| crystal | functional | d(Ir–O) of the new bond in the first product [Å] | MBO(Ir–O) for the new bond in the first product | Hirshfeld atomic charge of iridium in product 1 [e] | r(H–F) for the bond formed in the second product [Å] | H–F Mayer bond order in the second product (new bond) |
|---|---|---|---|---|---|---|
| the gas-phase protolysis Ir(CH3O)2F4 + CH3OH → Ir(CH3O)3F3 + HF | ωB97X-D3(BJ) | 1.87 | 1.06 | 0.71 | 0.93 | 0.97 |